First-principles data

rev-vdW-DF2 gives CH<sub>3</sub> on Ni-terminated δ-Ni<sub>2</sub>Si(100) (b < a < c setting) with 13.4 Si nm⁻² preadsorbed (slab area 1.05 × 10⁻¹⁴ cm² per cell) (remark: the surface itself rearranges) a net Bader charge on the adsorbate of -0.64 e, a work function change on adsorption of -0.35 eV and a highest harmonic wavenumber of the adsorbate of 3018 cm-1. rev-vdW-DF2 gives Ni/Si-terminated NiSi(111) precovered with 1.9 (EtCp) per nm², with SiCl<sub>4</sub> adsorbed (slab area 1.54 × 10⁻¹⁴ cm² per cell) a net Bader charge on the adsorbate of -0.03 e, a work function change on adsorption of 0.05 eV and a highest harmonic wavenumber of the adsorbate of 589 cm-1. rev-vdW-DF2 predicts that SiBr<sub>2</sub>CH<sub>3</sub> on a tetragonal MoSi<sub>2</sub>(110) surface terminated by both Mo and Si atoms has a net Bader charge on the adsorbate of -0.52 e, a work function change on adsorption (one adsorbate per 1.25 nm²) of -0.01 eV and a highest harmonic wavenumber of the adsorbate of 3037 cm-1. rev-vdW-DF2 predicts that Ni(CO)<sub>4</sub> adsorbed on a silicon-terminated NiSi<sub>2</sub>(111) slab precovered with 15.6 nickel atoms per nm² (slab area 1.15 × 10⁻¹⁴ cm² per cell) (remark: an adsorbed state may be short-lived; it may split as it lands) has a net Bader charge on the adsorbate of -0.47 e, a work function change on adsorption of -0.05 eV and a highest harmonic wavenumber of the adsorbate of 2061 cm-1. rev-vdW-DF2 gives atomic Si adsorbed on Mo(110) precovered with 11.4 Si per nm² (1.75 nm² cell) a net Bader charge on the adsorbate of 0.02 e, a work function change on adsorption of -0.11 eV and a highest harmonic wavenumber of the adsorbate of 300 cm-1. rev-vdW-DF2 predicts that RhCl₂ adsorbed on the Rh(100) surface has a net Bader charge on the adsorbate of -0.53 e, a work function change on adsorption (one adsorbate per 1.16 nm²) of -0.28 eV and a highest harmonic wavenumber of the adsorbate of 273 cm-1. rev-vdW-DF2 predicts that Al(CH3CH(CH2)CH3)3 adsorbed on Al-terminated RuAl(100) precovered with 11.2 F per nm² (slab area 1.61 × 10⁻¹⁴ cm² per cell) (remark: the surface itself rearranges; an adsorbed state may be short-lived; only a state on top of the layer, and a chemisorbed one may have been missed; the search may have missed a lower arrangement of the layer) has a net Bader charge on the adsorbate of 1.00 e, a work function change on adsorption of -0.80 eV and a highest harmonic wavenumber of the adsorbate of 3048 cm-1. rev-vdW-DF2 gives NH2 adsorbed on Ir(111) precovered with 7.8 CO per nm² (1.03 nm² cell) (remark: the layer rearranges into a higher form than its reference, and a lower one may exist) a net Bader charge on the adsorbate of -0.19 e, a work function change on adsorption of -0.27 eV and a highest harmonic wavenumber of the adsorbate of 3407 cm-1.